{"compound": "Ta₂WPtSiGe₃", "space_group": "Pm", "method": "PET-OMat-S (machine-learned potential)", "remark": "doubtful: the cell and its end members may not have kept one structure", "formation energy referenced to the Pm phases of Ta₂WPtSi₄ and Ta₂WPtGe₄ [meV atom⁻¹]": 0.975}
{"compound": "Ta₂WPtSi₂Ge₂", "space_group": "Pm", "method": "PBE", "remark": "doubtful: the cell and its end members may not have kept one structure", "formation energy referenced to the Pm phases of Ta₂WPtSi₄ and Ta₂WPtGe₄ [meV atom⁻¹]": 15.35}